First-principles data

r2SCAN predicts that a (10-10) slab of YbAuIn (space group P-62m) (slab thickness = 13.5 Å) has an average distance from each atom to its closest neighbor of 2.908 Å, a separation of the film's two opposite outermost atomic planes of 11.98 Å and a minimum interatomic distance of 2.835 Å.

r2SCAN predicts that a (100) slab of IrPdGe2 (space group Pmn21) (slab thickness = 3.6 Å) has an average distance from each atom to its closest neighbor of 2.447 Å, a separation of the film's two opposite outermost atomic planes of 2.548 Å and a minimum interatomic distance of 2.447 Å.